First-principles data

At the DD-RSH-CAM level, Mn on In's site in zinc-blende InP (F-43m) shows a nearest-neighbor Mn-P distance (charge state 0) of 2.48 Å, a displacement of Mn from the lattice site in charge state 0 of 0.04 Å, a nearest-neighbor Mn-P distance (charge state -1) of 2.49 Å and a displacement of Mn from the lattice site in charge state -1 of 0.05 Å.